Simulation summary

Formula; System; Functional; Remark; Result
exchange reaction RhCl(CO)2(g) + Ga(CH3)3(g) → Rh(CH3)(CO)2(g) + Ga(CH3)2Cl(g); -; collision-limit rate theory on ωB97M-V//ωB97X-D3(BJ); "not checked against measurements; no saddle was found, and the real rate may be far lower; the pair may be trapped as a complex"; "log10 of an upper bound on the high-pressure-limit rate coefficient in cm³ molecule⁻¹ s⁻¹ at 100 °C -9.6; log10 of an upper bound on the high-pressure-limit rate coefficient in cm³ molecule⁻¹ s⁻¹ at 200 °C -9.5; log10 of an upper bound on the high-pressure-limit rate coefficient in cm³ molecule⁻¹ s⁻¹ at 300 °C -9.5; log10 of an upper bound on the high-pressure-limit rate coefficient in cm³ molecule⁻¹ s⁻¹ at 400 °C -9.5"
exchange reaction In(C2H5)2Cl(g) + Zn(C2H5)2(g) → In(C2H5)3(g) + Zn(C2H5)Cl(g); -; collision-limit rate theory on PBE0-D3(BJ)//ωB97X-D3(BJ); "not checked against measurements; no saddle was found, and the real rate may be far lower"; "log10 of an upper bound on the high-pressure-limit rate coefficient in cm³ molecule⁻¹ s⁻¹ at 100 °C -11.3; log10 of an upper bound on the high-pressure-limit rate coefficient in cm³ molecule⁻¹ s⁻¹ at 200 °C -11.1; log10 of an upper bound on the high-pressure-limit rate coefficient in cm³ molecule⁻¹ s⁻¹ at 300 °C -11.0; log10 of an upper bound on the high-pressure-limit rate coefficient in cm³ molecule⁻¹ s⁻¹ at 400 °C -10.9"
the gas-phase protolysis TiH2I2 + H2 → TiH3I + HI; -; collision-limit rate theory on r2SCAN-D4//ωB97X-D3(BJ); "the same calculation in ωB97M-V missed its lab check on rates; no saddle was found, and the real rate may be far lower"; "log10 of an upper bound on the high-pressure-limit rate coefficient in cm³ molecule⁻¹ s⁻¹ at 100 °C -36.0; log10 of an upper bound on the high-pressure-limit rate coefficient in cm³ molecule⁻¹ s⁻¹ at 200 °C -30.1; log10 of an upper bound on the high-pressure-limit rate coefficient in cm³ molecule⁻¹ s⁻¹ at 300 °C -26.3; log10 of an upper bound on the high-pressure-limit rate coefficient in cm³ molecule⁻¹ s⁻¹ at 400 °C -23.6"
exchange reaction HfF4(g) + In(CH3)3(g) → Hf(CH3)F3(g) + In(CH3)2F(g); -; collision-limit rate theory on ωB97M-V//ωB97X-D3(BJ); "not checked against measurements; no saddle was found, and the real rate may be far lower"; "log10 of an upper bound on the high-pressure-limit rate coefficient in cm³ molecule⁻¹ s⁻¹ at 100 °C -22.2; log10 of an upper bound on the high-pressure-limit rate coefficient in cm³ molecule⁻¹ s⁻¹ at 200 °C -19.3; log10 of an upper bound on the high-pressure-limit rate coefficient in cm³ molecule⁻¹ s⁻¹ at 300 °C -17.5; log10 of an upper bound on the high-pressure-limit rate coefficient in cm³ molecule⁻¹ s⁻¹ at 400 °C -16.2"
gas-phase proton-transfer reaction SiH2I2 + HN(CH3)2 → SiH2IN(CH3)2 + HI; -; collision-limit rate theory on PW6B95-D3(BJ)//ωB97X-D3(BJ); "the same calculation in ωB97M-V missed its lab check on rates; no saddle was found, and the real rate may be far lower"; "log10 of an upper bound on the high-pressure-limit rate coefficient in cm³ molecule⁻¹ s⁻¹ at 100 °C -11.9; log10 of an upper bound on the high-pressure-limit rate coefficient in cm³ molecule⁻¹ s⁻¹ at 200 °C -11.6; log10 of an upper bound on the high-pressure-limit rate coefficient in cm³ molecule⁻¹ s⁻¹ at 300 °C -11.4; log10 of an upper bound on the high-pressure-limit rate coefficient in cm³ molecule⁻¹ s⁻¹ at 400 °C -11.2"
the gas-phase protolysis HfHCl3 + H2 → HfH2Cl2 + HCl; -; collision-limit rate theory on PBE0-D3(BJ)//ωB97X-D3(BJ); "the same calculation in ωB97M-V missed its lab check on rates; no saddle was found, and the real rate may be far lower"; "log10 of an upper bound on the high-pressure-limit rate coefficient in cm³ molecule⁻¹ s⁻¹ at 100 °C -35.6; log10 of an upper bound on the high-pressure-limit rate coefficient in cm³ molecule⁻¹ s⁻¹ at 200 °C -29.7; log10 of an upper bound on the high-pressure-limit rate coefficient in cm³ molecule⁻¹ s⁻¹ at 300 °C -25.8; log10 of an upper bound on the high-pressure-limit rate coefficient in cm³ molecule⁻¹ s⁻¹ at 400 °C -23.1"
gas-phase proton-transfer reaction Sc(OH)2Br + H2O → Sc(OH)3 + HBr; -; collision-limit rate theory on r2SCAN-D4//ωB97X-D3(BJ); "the same calculation in ωB97M-V missed its lab check on rates; no saddle was found, and the real rate may be far lower; a structure keeps a stray imaginary mode"; "log10 of an upper bound on the high-pressure-limit rate coefficient in cm³ molecule⁻¹ s⁻¹ at 100 °C -17.2; log10 of an upper bound on the high-pressure-limit rate coefficient in cm³ molecule⁻¹ s⁻¹ at 200 °C -15.5; log10 of an upper bound on the high-pressure-limit rate coefficient in cm³ molecule⁻¹ s⁻¹ at 300 °C -14.4; log10 of an upper bound on the high-pressure-limit rate coefficient in cm³ molecule⁻¹ s⁻¹ at 400 °C -13.6"
gas-phase ligand exchange Sc(Me-amd)Cp2 + AlCl3 → Sc(Me-amd)CpCl + AlCpCl2; Me-amd: N,N'-dimethylacetamidinate; collision-limit rate theory on ωB97M-V//ωB97X-D3(BJ); "not checked against measurements; no saddle was found, and the real rate may be far lower; the pair may be trapped as a complex"; "log10 of an upper bound on the high-pressure-limit rate coefficient in cm³ molecule⁻¹ s⁻¹ at 100 °C -11.2; log10 of an upper bound on the high-pressure-limit rate coefficient in cm³ molecule⁻¹ s⁻¹ at 200 °C -10.5; log10 of an upper bound on the high-pressure-limit rate coefficient in cm³ molecule⁻¹ s⁻¹ at 300 °C -10.1; log10 of an upper bound on the high-pressure-limit rate coefficient in cm³ molecule⁻¹ s⁻¹ at 400 °C -9.9"
gas-phase proton-transfer reaction RuH2Cl2 + H2 → RuH3Cl + HCl; -; collision-limit rate theory on r2SCAN-D4//ωB97X-D3(BJ); "the same calculation in ωB97M-V missed its lab check on rates; no saddle was found, and the real rate may be far lower; a species has a lower, rearranged form; the pair may lose H2 instead; needs a change of spin, so may be far slower; a species is a high-lying singlet, not what would really form"; "base-10 logarithm of an upper bound to the singlet-path bimolecular rate constant in cm³ molecule⁻¹ s⁻¹ at 100 °C in the high-pressure limit -27.7; base-10 logarithm of an upper bound to the singlet-path bimolecular rate constant in cm³ molecule⁻¹ s⁻¹ at 200 °C in the high-pressure limit -23.5; base-10 logarithm of an upper bound to the singlet-path bimolecular rate constant in cm³ molecule⁻¹ s⁻¹ at 300 °C in the high-pressure limit -20.9; base-10 logarithm of an upper bound to the singlet-path bimolecular rate constant in cm³ molecule⁻¹ s⁻¹ at 400 °C in the high-pressure limit -19.0"
exchange reaction HfH(CH3O)3(g) + BH3(g) → HfH2(CH3O)2(g) + BH2OCH3(g); -; collision-limit rate theory on CCSD(T)//ωB97X-D3(BJ); "not checked against measurements; no saddle was found, and the real rate may be far lower; the pair may be trapped as a complex"; "log10 of an upper bound on the high-pressure-limit rate coefficient in cm³ molecule⁻¹ s⁻¹ at 100 °C -13.0; log10 of an upper bound on the high-pressure-limit rate coefficient in cm³ molecule⁻¹ s⁻¹ at 200 °C -11.8; log10 of an upper bound on the high-pressure-limit rate coefficient in cm³ molecule⁻¹ s⁻¹ at 300 °C -11.0; log10 of an upper bound on the high-pressure-limit rate coefficient in cm³ molecule⁻¹ s⁻¹ at 400 °C -10.4"
the gas-phase oxidative addition NbHCp2 + HI → NbH2Cp2I; -; collision theory for hard spheres 5 Å across; "not checked against measurements; no saddle was found, and the real rate may be far lower; needs a change of spin, so may be far slower; may be far slower at low pressure"; "base-10 logarithm of an upper bound to the singlet-path bimolecular rate constant in cm³ molecule⁻¹ s⁻¹ at 100 °C in the high-pressure limit -9.6; base-10 logarithm of an upper bound to the singlet-path bimolecular rate constant in cm³ molecule⁻¹ s⁻¹ at 200 °C in the high-pressure limit -9.6; base-10 logarithm of an upper bound to the singlet-path bimolecular rate constant in cm³ molecule⁻¹ s⁻¹ at 300 °C in the high-pressure limit -9.5; base-10 logarithm of an upper bound to the singlet-path bimolecular rate constant in cm³ molecule⁻¹ s⁻¹ at 400 °C in the high-pressure limit -9.5"
the gas-phase ligand exchange RuHCl(CO)3 + BH3 → RuH2(CO)3 + BH2Cl; -; collision-limit rate theory on PBE0-D3(BJ)//ωB97X-D3(BJ); "not checked against measurements; no saddle was found, and the real rate may be far lower; the pair may be trapped as a complex"; "log10 of an upper bound on the high-pressure-limit rate coefficient in cm³ molecule⁻¹ s⁻¹ at 100 °C -9.2; log10 of an upper bound on the high-pressure-limit rate coefficient in cm³ molecule⁻¹ s⁻¹ at 200 °C -9.2; log10 of an upper bound on the high-pressure-limit rate coefficient in cm³ molecule⁻¹ s⁻¹ at 300 °C -9.1; log10 of an upper bound on the high-pressure-limit rate coefficient in cm³ molecule⁻¹ s⁻¹ at 400 °C -9.1"
the gas-phase protolysis Cu(dmap)2 + HCOOH → Cu(HCOO)(dmap) + Hdmap; Hdmap: 1-dimethylamino-2-propanol, dmap: 1-dimethylamino-2-propoxide; collision-limit rate theory on PBE0-D3(BJ)//ωB97X-D3(BJ); "the same calculation in ωB97M-V missed its lab check on rates; no saddle was found, and the real rate may be far lower"; "log10 of an upper bound on the high-pressure-limit rate coefficient in cm³ molecule⁻¹ s⁻¹ at 100 °C -9.5; log10 of an upper bound on the high-pressure-limit rate coefficient in cm³ molecule⁻¹ s⁻¹ at 200 °C -9.4; log10 of an upper bound on the high-pressure-limit rate coefficient in cm³ molecule⁻¹ s⁻¹ at 300 °C -9.4; log10 of an upper bound on the high-pressure-limit rate coefficient in cm³ molecule⁻¹ s⁻¹ at 400 °C -9.3"
the gas-phase ligand exchange CuCl + Si(CH3)3(N(CH3)2) → Cu(N(CH3)2) + SiCl(CH3)3; -; collision-limit rate theory on r2SCAN-D4//ωB97X-D3(BJ); "not checked against measurements; no saddle was found, and the real rate may be far lower; the pair may be trapped as a complex"; "log10 of an upper bound on the high-pressure-limit rate coefficient in cm³ molecule⁻¹ s⁻¹ at 100 °C -18.7; log10 of an upper bound on the high-pressure-limit rate coefficient in cm³ molecule⁻¹ s⁻¹ at 200 °C -16.5; log10 of an upper bound on the high-pressure-limit rate coefficient in cm³ molecule⁻¹ s⁻¹ at 300 °C -15.1; log10 of an upper bound on the high-pressure-limit rate coefficient in cm³ molecule⁻¹ s⁻¹ at 400 °C -14.0"
gas-phase proton-transfer reaction RhCl(CO)2 + PH3 → Rh(PH2)(CO)2 + HCl; -; collision-limit rate theory on PW6B95-D3(BJ)//ωB97X-D3(BJ); "the same calculation in ωB97M-V missed its lab check on rates; no saddle was found, and the real rate may be far lower; the pair may be trapped as a complex"; "log10 of an upper bound on the high-pressure-limit rate coefficient in cm³ molecule⁻¹ s⁻¹ at 100 °C -15.1; log10 of an upper bound on the high-pressure-limit rate coefficient in cm³ molecule⁻¹ s⁻¹ at 200 °C -13.9; log10 of an upper bound on the high-pressure-limit rate coefficient in cm³ molecule⁻¹ s⁻¹ at 300 °C -13.0; log10 of an upper bound on the high-pressure-limit rate coefficient in cm³ molecule⁻¹ s⁻¹ at 400 °C -12.4"
protonolysis channel of the gas-phase ScBr3 + HN(CH3)2 reaction leading to Sc(N(CH3)2)Br2 + HBr; -; collision-limit rate theory on PW6B95-D3(BJ)//ωB97X-D3(BJ); "the same calculation in ωB97M-V missed its lab check on rates; no saddle was found, and the real rate may be far lower; the pair may be trapped as a complex"; "log10 of an upper bound on the high-pressure-limit rate coefficient in cm³ molecule⁻¹ s⁻¹ at 100 °C -21.3; log10 of an upper bound on the high-pressure-limit rate coefficient in cm³ molecule⁻¹ s⁻¹ at 200 °C -18.9; log10 of an upper bound on the high-pressure-limit rate coefficient in cm³ molecule⁻¹ s⁻¹ at 300 °C -17.3; log10 of an upper bound on the high-pressure-limit rate coefficient in cm³ molecule⁻¹ s⁻¹ at 400 °C -16.2"